DFT results

amorphous gallium zinc oxide (1:1 Ga:Zn) with one O replaced by N, at an O site originally bonded to Ga at 1.80 Å, Ga at 1.83 Å, Zn at 1.95 Å / DD-PBE0 (remark: a learned potential made the glass; not checked against measurements, and a related check on crystals missed; one site in one model) / transition level below conduction band (+1/-1) 1.63 eV / transition level above valence band (+1/-1) 2.61 eV
one N atom replacing one O atom in a-InGaZnO$_{4}$ cooled at a rate of 3 K ps⁻¹, at an O site originally bonded to Ga at 1.84 Å, Ga at 1.86 Å, In at 2.20 Å / r²SCAN (remark: a learned potential made the glass; not checked against measurements, and a related check on crystals missed; a single hole may be bound too weakly; one site in one model) / transition level below conduction band (0/-1) 0.99 eV / transition level above valence band (0/-1) 0.57 eV
Cl on O's site in amorphous In2O3, at an O site originally bonded to In at 2.05 Å, In at 2.11 Å, In at 2.20 Å, In at 2.23 Å / HSE06 (relaxed in HSE06) (remark: a learned potential made the glass; not checked against measurements; one site in one model; the ion has left its site, so it's more like an interstitial near a neutral vacancy) / transition level below conduction band (+1/-1) -0.94 eV
Cl-for-N substitution in a suspended h-BN monolayer / HSE (remark: the conduction band edge is a weakly bound state; such values missed their lab check) / transition level below conduction band (0/-1) 0.26 eV
nitrogen substituting for oxygen in amorphous indium gallium zinc oxide (In:Ga:Zn = 3:1:2), at an O site originally bonded to In at 2.03 Å, In at 2.05 Å, In at 2.08 Å / DD-PBE0 (remark: a learned potential made the glass; not checked against measurements, and a related check on crystals missed; one site in one model) / transition level below conduction band (+1/-1) 1.24 eV / transition level above valence band (+1/-1) 1.77 eV
O interstitial in amorphous Ga$_{2}$O$_{3}$, at a site where it rests at charge 0 as a peroxide ion, with O bonded to Ga at 1.95 Å, Ga at 2.10 Å, and O bonded to Ga at 1.93 Å, Ga at 2.01 Å / HSE (remark: a learned potential made the glass; not checked against measurements, and a related check on crystals missed; the RPA puts such levels lower in energy; one site in one model) / transition level below conduction band (0/-2) 1.60 eV
amorphous indium gallium oxide (1:1 In:Ga) with one O replaced by N, at an O site originally bonded to In at 2.05 Å, In at 2.06 Å, In at 2.09 Å / HSE (remark: a learned potential made the glass; not checked against measurements, and a related check on crystals missed; a single hole may be bound too weakly; one site in one model) / transition level below conduction band (+1/0) 0.32 eV / transition level below conduction band (0/-1) 0.43 eV / transition level above valence band (+1/0) 2.18 eV / transition level above valence band (0/-1) 2.07 eV
peroxo species hosting self-trapped holes (charge state +2) in amorphous In-Ga-Zn-O (cation composition 4:1:1), on atoms within a few Å of an O site at the top of the valence band, originally bonded to Zn at 1.91 Å, Zn at 1.91 Å, In at 2.12 Å / r²SCAN (remark: a learned potential made the glass; not checked against measurements, and a related check on crystals missed; one site in one model) / transition level below conduction band (+2/0) 1.11 eV / transition level above valence band (+2/0) 0.00 eV